the reaction CH3N(CH3)NH* → N(CH3)2* + NH* on N/Ti-terminated TiN(100) by harmonic transition-state theory on optB88-vdW//rev-vdW-DF2 (remark: the same calculation in rev-vdW-DF2 missed its lab check on barriers) -> log10 of the rate constant of the forward reaction in s⁻¹ at 200 °C 4.9, log10 of the rate constant of the forward reaction in s⁻¹ at 300 °C 6.4, log10 of the rate constant of the forward reaction in s⁻¹ at 400 °C 7.5, 300 °C reverse rate constant per site at unit coverages, log10(k/s⁻¹) -0.6